Calculated properties

| Compound | Symmetry | Case | Method | Remark | Result |
|---|---|---|---|---|---|
| SrNiO3 | P63mc | (10-10) surface, 4.6 Å film | SOGGA | doubtful: it includes the strain energy of another functional's geometry | specific surface energy 0.68 J m⁻² |
| Na2GaI3 | Immm | S substituting for I (site 2 of 2), 1 in 27 | DFT (r2SCAN) | - | theoretical width of the largest electronic gap close to E_F 2.444 eV; theoretical energy of the lowest unoccupied state relative to the highest occupied state 0.000 eV |
| (11-20) NbZr2CN2 surface | P-3m1, trigonal | 9.6 Å thick film | SOGGA | - | N(E) within ~0.2 eV of E_F 0.332 states/eV per atom |
| Ag4AuBa5 | P4/mmm, tetragonal | - | DFT (r2SCAN) | - | N(E) within ~0.2 eV of E_F 0.861 states/eV per atom |
| AuAgCs2Cl4F2 | Fmmm, orthorhombic | - | OFR2 | - | theoretical E_gap 1.34 eV |
| Ta2MoGe2Si4 | C2 | (001) surface, 19.8 Å film | hybrid DFT (HSE06) | - | N(E) within ~0.2 eV of E_F 0.380 states/eV per atom |
| Cu2Pd4AuSn | Amm2 | - | PET-MAD-S 1.6 (machine-learned potential) | - | Voigt–Reuss–Hill shear modulus 35.50 GPa; VRH Young's modulus 98.07 GPa; frequency of the highest optical mode at Γ in the computed cell 203.1 cm-1; enthalpy of mixing ΔH_mix from the P-6m2 end members Cu6AuSn and Pd6AuSn -79.10 meV/atom; ν (Hill average) 0.382; polycrystalline longitudinal elastic wave velocity v_l 3.946 km/s |
| In5N2As2Sb | Cm | - | SOGGA | - | N(E) within ~0.2 eV of E_F 0.124 states/eV per atom |
| Fe4ZrP2 | P4_2/mnm, tetragonal | neutral Fe-site vacancy (V_Fe), relative to the pure elements, supercell of 28 atoms | MACE-MPA-0 (machine-learned potential) | - | formation energy 1.17 eV |
| Al3Ga2PdMg3 | P-62m, hexagonal | - | rev-vdW-DF2 | doubtful: it includes the strain energy of another functional's geometry | enthalpy of formation -0.33 eV atom⁻¹ |
| BiMg4K2Rb2Sb3 | I4mm, tetragonal | - | DFT (r2SCAN) | - | elastic Debye temperature θ_D 199.7 K |
| Al2GaHf | I4/mmm, tetragonal | neutral Hf-site vacancy (V_Hf), 36-atom simulation cell | r2SCAN+D3(BJ)-ATM | - | N(E) within ~0.4 eV of E_F 0.321 states/eV per atom |
| (100) alpha-cristobalite GeO2 surface | - | 7.5 Å thick film | DFT (PBEsol) | - | specific surface energy 0.40 J m⁻² |
| Zr2MoB6 | P6/mmm | - | DFT (r2SCAN) | - | a-axis length 5.362 angstrom; lattice parameter c 3.524 angstrom |
| PdIn | C2/m | (100) surface, 12.2 Å film | hybrid DFT (HSE06) | - | N(E) within ~0.2 eV of E_F 0.381 states/eV per atom |
| Ga7P5Sb2 | Cm, monoclinic | In at the Ga position (In_Ga) (site 3 of 7), substituted fraction x = 1/21 | DFT (LDA) | doubtful: it includes the strain energy of another functional's geometry | substitution energy 0.22 eV |
| Ag2Pd4La | I4/mmm, tetragonal | neutral antisite Ag on the Pd sublattice (Ag_Pd), relative to the pure elements, supercell of 28 atoms | DFT (r2SCAN) | - | formation energy 0.33 eV |
| AgCN4H4 | P-1 | neutral H vacancy (site 3 of 4), 40-atom cell | MVS | doubtful: differences from other cells or methods may come from unequal k-meshes, smearings or other settings | largest local spin magnetic moment μ_spin 0.425 μ_B |
| Ga5InPd4 | Cm, monoclinic | - | DFT (r2SCAN) | - | In–neighbour distance averaged over the 6 closest atoms 2.772 angstrom; Ga–neighbour distance averaged over the 6 closest atoms 2.660 angstrom |
| Zn9Cu3Mg | P-1, triclinic | neutral antisite Mg on the Zn sublattice (Mg_Zn) (14-fold site), 26-atom simulation cell | hybrid DFT (HSE06) | - | N(E) within ~0.4 eV of E_F 0.238 states/eV per atom |
| CuNaC2 | P4/mmm, tetragonal | - | PBEsol+D3(BJ) | - | theoretical E_gap 1.07 eV |
| Zr5Te4 | I4/m | In substituting for Zr (12-fold site), 1 in 15 | hybrid DFT (HSE06) | - | N(E) within ~0.4 eV of E_F 0.435 states/eV per atom |
| (100) Ga2PdHf surface | Pnma, orthorhombic | 13.0 Å thick film | HSE12s+SOC | - | workfunction 4.17 eV |
| Tl2SeBr6 | I4/m | (101) surface, 17.7 Å film | DFT (r2SCAN) | - | specific surface energy 0.07 J m⁻² |